Simulation summary

alpha-quartz silica, (0001)-oriented surface, 10.9 Å film; DFT-LDA; electron affinity χ 4.44 eV [measured: SiO2 (phase not stated): electron affinity = 0.9 eV]
In2S3 (R-3m), sheet, 2 layers; r²SCAN+D3(BJ); electron affinity χ 5.82 eV
Ruddlesden–Popper KLaTiO4, (100)-oriented surface, 7.6 Å film; r²SCAN+rVV10; electron affinity χ 1.41 eV
β-zinc diphosphide (P21/c), (001)-oriented surface, 7.4 Å film; HSE06@PBE (remark: doubtful: the step to a band edge, which was taken from another method's bands, may not hold here); electron affinity χ 4.75 eV